We ran DFT-r2SCAN on a Ga atom (bonded to 4 O; 2.99 Å from the defect) at interstitial H (charge +1; as a hydroxyl; nearest metals In at 2.6 Å, In at 2.7 Å, Ga at 3.0 Å, Ga at 3.0 Å and Zn at 3.4 Å) in amorphous InGaZnO4 (remark: such values missed their lab check; a learned potential made the glass) and found that its ⁷¹Ga quadrupolar coupling constant C_Q is -20.2 MHz and its EFG asymmetry parameter η is 0.63.